Calculations on Ce₂UTaN₆ in P2₁/c, #14 with DFT-r2SCAN yield a μ_Ce of 0.45 μB and a μ_U of 0.06 μB.
Calculations on La₂MgNi₃As₄ in P4̄m2, #115 with DFT-r2SCAN yield an electric field gradient V_zz at La of -1.64 ×10²¹ V/m², an asymmetry parameter of the electric field gradient at La of 0.96, an absolute value of the nuclear quadrupole coupling constant of lanthanum of 8.17 MHz, a highest La NQR frequency of 1.58 MHz and an electric field gradient V_zz at Mg of -0.01 ×10²¹ V/m².
With r2SCAN+rVV10, we obtain for Ba₂MgBr₆ in P2₁/c, #14 an electron effective mass of 0.36 m0.
Calculations on ScFeRuP₂ in I4̄m2, #119 with DFT-r2SCAN yield a lightness (L*) of 70, a colour parameter a* of 2, a CIELAB yellow-blue coordinate b* of -2 and a metric chroma C*_ab of 3.
With r2SCAN+rVV10 shifted to the HSE06 gap, we obtain for Li₄ZnBr₆ in Cc, #9 an energy at which direct absorption first reaches 1 per micrometre of 5.44 eV, a calculated blueshift of the absorption onset from the bandgap of 0.02 eV, an energy at which direct absorption first reaches 10 per micrometre of 5.98 eV, an α_dir(589 nm) of 0.00 per μm and an ideal solar cell efficiency η (thickness L = 0.5 μm, direct absorption) of 0.0 %.
Calculations on ScTiAu4 in P4/mmm with DFT-r2SCAN (remark: metallic, and in good metals electrons carry most of the heat) yield a B/G of 2.96, a longitudinal wave speed c_L of 3.94 km/s, a transverse acoustic velocity of 1.90 km/s, an average sound velocity of 2.14 km/s, a T_Debye of 245 K and a minimum lattice thermal conductivity of 0.64 W m-1 K-1.
Calculations on SiI2Br in C2/m with r2SCAN+rVV10 yield an electron effective mass of 0.87 m0.
Calculations on C₁₂H₁₀CuN₄O₄ in P2₁/c, #14 with r2SCAN+rVV10 yield an occupation n_3d per Cu atom of 9.2, a DOS-weighted average of E − E_VBM over occupied Cu 3d states of -2.45 eV, an occupation n_2p per C atom of 2.8, a DOS-weighted average of E − E_VBM over occupied C 2p states of -4.75 eV, an occupation n_2p per O atom of 4.5 and a DOS-weighted average of E − E_VBM over occupied O 2p states of -4.30 eV.